formula, symmetry, method, E_f [eV atom⁻¹]
Ga2BaO4, "Ama2, #40", r2SCAN, -2.44